First-principles data

Calculations on a platinum atom occupying a palladium lattice site (Pt_Pd) in Fe2RhPd (P4/mmm) (site fraction 1/8) with PBEsol yield a lattice constant a of 2.700 Å, a lattice constant c of 7.074 Å, a mean distance from the doped site to its 12 nearest neighbours of 2.661 Å and a change in volume per atom of 0.060 %.

With r2SCAN, we obtain for Cd2Hg3S2Te3 (R3m) a lattice constant a of 4.458 Å, a lattice constant c of 54.56 Å, a density of 6.755 g/cm³, a mean distance to the nearest neighbour of 2.683 Å and a shortest distance between two atoms of 2.535 Å.

With r2SCAN, we obtain for a lead atom occupying a bismuth lattice site (Pb_Bi) in Pd3AuBi2Sb6 (R-3) (site fraction 1/8) a lattice constant a of 9.484 Å, a lattice constant c of 11.25 Å, a mean distance from the doped site to its 4 nearest neighbours of 2.843 Å and a change in volume per atom of -0.062 %.

With r2SCAN, we obtain for an arsenic atom occupying a silicon lattice site (As_Si) in orthorhombic Cu2ZnSiSe4 (site fraction 1/4) a lattice constant a of 7.791 Å, a lattice constant b of 6.804 Å, a lattice constant c of 6.484 Å, a mean distance from the doped site to its 4 nearest neighbours of 2.511 Å and a change in volume per atom of 1.679 %.

With HSE06, we obtain for BaCaSn (Pnma) a lattice constant a of 8.891 Å, a lattice constant b of 5.316 Å, a lattice constant c of 9.738 Å, a density of 4.274 g/cm³, a mean distance to the nearest neighbour of 3.380 Å and a mean distance from Ba to its 16 nearest neighbours of 4.115 Å.

Calculations on an iodine atom occupying a selenium lattice site (I_Se) (site 3 of 3) in Ba2UCu2Se5 (C2/m) (site fraction 1/15) with PBEsol yield a lattice constant a of 13.95 Å, a lattice constant b of 4.170 Å, a lattice constant c of 9.616 Å, a mean distance from the doped site to its 2 nearest neighbours of 2.694 Å and a change in volume per atom of 1.855 %.

Calculations on a mercury atom occupying a zinc lattice site (Hg_Zn) in chalcopyrite ZnSiP2 (I-42d) (site fraction 1/10) with r2SCAN yield a lattice constant a of 5.402 Å, a lattice constant c of 10.49 Å, a mean distance from the doped site to its 4 nearest neighbours of 2.505 Å and a change in volume per atom of 1.139 %.

Calculations on an antimony atom occupying a sulfur lattice site (Sb_S) (site 1 of 3) in Cd2Zn4S3Se3 (P3m1) (site fraction 1/12) with r2SCAN yield a lattice constant a of 4.005 Å, a lattice constant c of 20.13 Å, a mean distance from the doped site to its 4 nearest neighbours of 2.611 Å and a change in volume per atom of 1.435 %.